{"formula": "ZnPr₂BaO₅", "sg": "I4/mcm", "xc": "r²SCAN shifted to the HSE06 gap", "no(589 nm)": 2.08, "RI at 589 nm (along c)": 2.06}
{"formula": "SrBiIn2O6", "sg": "R3", "xc": "r²SCAN shifted to the HSE06 gap", "no(589 nm)": 2.44, "RI at 589 nm (along c)": 2.23}
{"formula": "K₃BrF₆", "sg": "P2₁/c", "xc": "r²SCAN shifted to the HSE06 gap", "refractive index for 589 nm light polarised at an angle of 44° to the a-axis": 1.38, "real part of the refractive index for E ∥ b at 589 nm": 1.58, "refractive index at 24° from [001] at a wavelength of 589 nm": 1.59}
{"formula": "C₂H₁₀Cl₂N₂Pt", "sg": "P4/mnc", "xc": "r²SCAN+rVV10 shifted to the HSE06 gap", "no(589 nm)": 1.87, "RI at 589 nm (along c)": 1.93}
{"formula": "Au₂NiGeO₄", "sg": "P2/m", "xc": "r²SCAN+U shifted to the HSE06 gap", "refractive index at 589 nm normal to the ab plane": 2.46, "a-axis refractive index at 589 nm": 3.07, "real part of the refractive index for E ∥ b at 589 nm": 3.09}
{"formula": "Zn₂Ca₂As₃", "sg": "C2/m", "xc": "r²SCAN shifted to the HSE06 gap", "real part of the refractive index for E ∥ b at 589 nm": 3.56, "refractive index for 589 nm light polarised at an angle of 7° to the a-axis": 3.63, "principal refractive index at 589 nm (axis nearly normal to the ab plane)": 4.09}
{"formula": "AgScP2Se6", "sg": "P-31c", "xc": "r²SCAN+rVV10 shifted to the HSE06 gap", "no(589 nm)": 3.23, "RI at 589 nm (along c)": 2.74}
{"formula": "CrTaO4", "sg": "Cmmm", "xc": "r²SCAN+U shifted to the HSE06 gap", "a-axis refractive index at 589 nm": 2.38, "real part of the refractive index for E ∥ b at 589 nm": 2.12, "RI at 589 nm (along c)": 2.35}
{"formula": "Cu₃CsO₂", "sg": "P3̄m1", "xc": "r²SCAN shifted to the HSE06 gap", "no(589 nm)": 2.30, "RI at 589 nm (along c)": 1.87}
{"formula": "Ga₂ScTlBr₆", "sg": "R3", "xc": "r²SCAN+rVV10 shifted to the HSE06 gap", "no(589 nm)": 2.27, "RI at 589 nm (along c)": 2.20}
{"formula": "RbTlS₂O₈", "sg": "R32", "xc": "r²SCAN shifted to the HSE06 gap", "no(589 nm)": 1.71, "RI at 589 nm (along c)": 1.78}
{"formula": "WCrMg₂O₆", "sg": "P2₁/c", "xc": "r²SCAN+U shifted to the HSE06 gap", "refractive index at 589 nm normal to the ab plane": 2.28, "a-axis refractive index at 589 nm": 2.46, "real part of the refractive index for E ∥ b at 589 nm": 2.48}
{"formula": "TiCu₂Tl₂Te₄", "sg": "C222", "xc": "r²SCAN+rVV10 shifted to the HSE06 gap", "a-axis refractive index at 589 nm": 4.52, "real part of the refractive index for E ∥ b at 589 nm": 4.91, "RI at 589 nm (along c)": 4.85}
{"formula": "Sn21O6(OH)14Cl16", "sg": "R32", "xc": "r²SCAN shifted to the HSE06 gap", "no(589 nm)": 2.15, "RI at 589 nm (along c)": 2.29}
{"formula": "CeNaTeS", "sg": "R3m", "xc": "r²SCAN+rVV10 shifted to the HSE06 gap", "no(589 nm)": 2.51, "RI at 589 nm (along c)": 2.36}
{"formula": "TlRbGeO₃", "sg": "P1̄", "xc": "r²SCAN shifted to the HSE06 gap", "refractive index n at 25° from [010] (λ = 589 nm)": 1.86, "refractive index at 34° from [001] at a wavelength of 589 nm": 1.89, "refractive index for 589 nm light polarised at an angle of 16° to the a-axis": 1.93}
{"formula": "Bi4O3(BO3)2", "sg": "P21/c", "xc": "r²SCAN shifted to the HSE06 gap + SOC", "real part of the refractive index for E ∥ b at 589 nm": 2.33, "refractive index at 40° from [001] at a wavelength of 589 nm": 2.36, "refractive index for 589 nm light polarised at an angle of 41° to the a-axis": 2.37}
{"formula": "TbSO₅H", "sg": "P2₁/c", "xc": "r²SCAN shifted to the HSE06 gap", "real part of the refractive index for E ∥ b at 589 nm": 1.71, "refractive index (589 nm, nearly ⊥ bc plane)": 1.72, "refractive index at 9° from [001] at a wavelength of 589 nm": 1.72}
{"formula": "ZnW2O6", "sg": "Cc", "xc": "r²SCAN+U shifted to the HSE06 gap", "principal refractive index at 589 nm (axis nearly normal to the ab plane)": 2.16, "refractive index for 589 nm light polarised at an angle of 8° to the a-axis": 2.52, "real part of the refractive index for E ∥ b at 589 nm": 2.92}
{"formula": "PtNaCsBr₆", "sg": "P312", "xc": "r²SCAN+rVV10 shifted to the HSE06 gap", "no(589 nm)": 2.02, "RI at 589 nm (along c)": 2.01}
{"formula": "BSe2", "sg": "P21/c", "xc": "r²SCAN+rVV10 shifted to the HSE06 gap", "principal refractive index at 589 nm (axis nearly normal to the ab plane)": 1.91, "refractive index for 589 nm light polarised at an angle of 7° to the a-axis": 2.60, "real part of the refractive index for E ∥ b at 589 nm": 2.85}
{"formula": "CuEuKH₄", "sg": "P2₁/m", "xc": "r²SCAN shifted to the HSE06 gap", "principal refractive index at 589 nm (axis nearly normal to the ab plane)": 2.05, "refractive index for 589 nm light polarised at an angle of 3° to the a-axis": 2.38, "real part of the refractive index for E ∥ b at 589 nm": 2.39}
{"formula": "SrYAgSe3", "sg": "Cmcm", "xc": "r²SCAN+rVV10 shifted to the HSE06 gap", "a-axis refractive index at 589 nm": 2.81, "real part of the refractive index for E ∥ b at 589 nm": 2.76, "RI at 589 nm (along c)": 2.78}
{"formula": "WBaF₆", "sg": "C2/m", "xc": "r²SCAN+U shifted to the HSE06 gap", "refractive index for 589 nm light polarised at an angle of 35° to the a-axis": 1.61, "real part of the refractive index for E ∥ b at 589 nm": 1.63, "refractive index at 46° from [001] at a wavelength of 589 nm": 1.66}